Calculated properties

When tetragonal PdCo3 (space group P4/mmm, tetragonal) is calculated with DFT (PBE), the magnetic moment is 1.35 μB/atom.
When hexagonal TlFe3Te3 (space group P6_3/m, hexagonal) is calculated with DFT (PBEsol), the magnetic moment is 0.87 μB/atom.